HSE06 on r²SCAN+rVV10 geometries gives a 6-layer stack of WSe2 in AbA CaC AbA BcB CaC AbA stacking (sites lettered from the bottom, anions in capitals) (remark: not checked against measurements) a wavefunction weight on layer 5 from the bottom at the conduction band edge Ec of 4 % and a wavefunction weight on layer 6 from the bottom at the conduction band edge Ec of 1 %.